DFT results

| Compound | Space group | Theory | Result |
|---|---|---|---|
| Ba3O9Tc2Ti | P4/mmm | r2SCAN linear response | energy width of the spin-wave dispersion from a linear-response (LR) calculation 239 meV; θCW (linear response) -988 K; spin-wave velocity (linear response) 96.6 km s⁻¹ |
| As2MnZn2 | P-4m2 | r2SCAN linear response | energy width of the spin-wave dispersion from a linear-response (LR) calculation 47 meV; θCW (linear response) -495 K; spin-wave velocity (linear response) 20.8 km s⁻¹ |
| As2FeRbZn | P4_2/mmc | r2SCAN linear response | energy width of the spin-wave dispersion from a linear-response (LR) calculation 184 meV; θCW (linear response) -1051 K; spin-wave velocity (linear response) 75.7 km s⁻¹ |
| Ca2CuO3 | Pmmm | r2SCAN linear response | energy width of the spin-wave dispersion from a linear-response (LR) calculation 473 meV |
| Sr3Fe2O5 | Cmmm | r2SCAN linear response | energy width of the spin-wave dispersion from a linear-response (LR) calculation 69 meV; θCW (linear response) -401 K; spin-wave velocity (linear response) 31.4 km s⁻¹ |
| K3Ni2PdF9 | P4/mmm | r2SCAN linear response | energy width of the spin-wave dispersion from a linear-response (LR) calculation 369 meV; θCW (linear response) -570 K; spin-wave velocity (linear response) 60.5 km s⁻¹; linear-response MFA antiferromagnetic transition temperature T_N 893 K |
| Cu3Fe4LaO12 | Im-3 | r2SCAN linear response | energy width of the spin-wave dispersion from a linear-response (LR) calculation 92 meV; θCW (linear response) -806 K; spin-wave velocity (linear response) 29.2 km s⁻¹ |
| FeNi4O5 | C2/m | r2SCAN linear response | energy width of the spin-wave dispersion from a linear-response (LR) calculation 174 meV; θCW (linear response) -333 K; spin-wave velocity (linear response) 38.8 km s⁻¹ |
| CaHO2V | P4/mmm | r2SCAN linear response | energy width of the spin-wave dispersion from a linear-response (LR) calculation 261 meV; θCW (linear response) -765 K; spin-wave velocity (linear response) 101.7 km s⁻¹; linear-response MFA antiferromagnetic transition temperature T_N 818 K |
| BrCl4Cs2Mn | P4/mmm | r2SCAN linear response | energy width of the spin-wave dispersion from a linear-response (LR) calculation 33 meV; θCW (linear response) -235 K; spin-wave velocity (linear response) 26.9 km s⁻¹ |
| CoFe3O7Rb | P3 | r2SCAN linear response | energy width of the spin-wave dispersion from a linear-response (LR) calculation 253 meV; θCW (linear response) -1454 K; spin-wave velocity (linear response) 53.5 km s⁻¹ |
| CuGaMnS3 | Cm | r2SCAN linear response | energy width of the spin-wave dispersion from a linear-response (LR) calculation 25 meV; θCW (linear response) -253 K; spin-wave velocity (linear response) 14.4 km s⁻¹ |